Calculated properties

sphalerite-structure AlN:(Zn,Ta) with 25 at.% Zn and 12.5 at.% Ta relative to all cations, σ = 0, single SQS configuration, Al$_{30}$Zn$_{12}$Ta$_{6}$N$_{48}$
functional: LDA
remark: not checked against measurements
energy difference from the wurtzite phase, E − E$_{wurtzite}$: 59.2 meV per formula unit